Computed values

With r²SCAN, we obtain for NbInS<sub>2</sub> (space group P-6m2, no. 187) (remark: doubtful) an average Fermi velocity of 4.608 10⁵ m/s.

With PBE, we obtain for PtAl3 (space group P4/mmm) (on the lattice of CuAl3) (remark: doubtful) an average Fermi velocity of 7.976 10⁵ m/s.

With PBEsol, we obtain for HfWN2 (space group P3m1) (remark: doubtful) an average Fermi velocity of 2.290 10⁵ m/s.

With PBE, we obtain for CoCuAl<sub>2</sub> (space group P4/mmm, no. 123) (remark: doubtful) an average Fermi velocity of 5.984 10⁵ m/s.